zincblende SnC / RPA@r2SCAN / mixing energy relative to Sn and C in the Fd-3m structure 622.1 meV/atom
cubic tin carbide SnC<sub>7</sub> in No. 215 / HISS (remark: doubtful: it includes the strain energy of another functional's geometry) / mixing energy relative to Sn and C in the Fd-3m structure 1453 meV/atom